{"formula": "butane adsorbed on α-cristobalite SiO2(101) with 4.9 single silanols per nm²", "case": "coverage 0.61 per nm², intact", "xc": "r²SCAN+rVV10", "total Bader charge summed over the adsorbate atoms, net of nuclear charge [e]": 0.01, "vacuum energy level shift on adsorption [eV]": -0.08}
{"formula": "CH₃C(CH₃)CHC(CH₃)CH₃/Ru(0001) adsorption system", "xc": "rev-vdW-DF2", "remark": "some starts fell apart, so it may be short-lived", "q_Bader(ads) [e]": -0.33, "work function shift on adsorption at 1 adsorbate per 1.02 nm² [eV]": -1.08, "harmonic ν_max of the adsorbate [cm-1]": 3012}
{"formula": "Mo(CH3C(CH2)(CH3)N)((CH3)3CN)(N(CH3)2)2 adsorbed on Mo(111)", "xc": "rev-vdW-DF2", "q_Bader(ads) [e]": -2.30, "work function shift on adsorption at 1 adsorbate per 1.55 nm² [eV]": -1.01, "harmonic ν_max of the adsorbate [cm-1]": 3078}